Calculated properties

TaMo3W4B4 (Amm2) / PET-OMat-S (machine-learned potential) (remark: doubtful: the cell and its end members may not have kept one structure) / energy of mixing from TaWB and MoWB in the P4/mbm structure 6.270 meV/atom